Calculated properties

Sn3Ge5Se5Te3 (Pm), neutral Ge-site vacancy (site 1 of 5), vs. pure elements, 32 atoms/cell by rVV10 (remark: doubtful: the cells may differ in a second way, such as a distortion that only some of them made, so their differences needn't come from the stated change) -> formation energy 1.02 eV
SnZrNb2S8 (P3m1), neutral S-on-Sn antisite, 48-atom cell, from the pure elements by HSE06+D3(BJ) (remark: doubtful: it includes the strain energy of another functional's geometry) -> formation energy 3.40 eV
ZrGeSiN4 (I212121), neutral N vacancy (4-fold site), 28-atom cell, from the pure elements by HSE06 hybrid DFT (remark: doubtful: it includes the strain energy of another functional's geometry) -> formation energy 2.87 eV
HgIn2S4 thiospinel, neutral S-site vacancy, vs. pure elements, 28 atoms/cell by r2SCAN meta-GGA -> formation energy 1.60 eV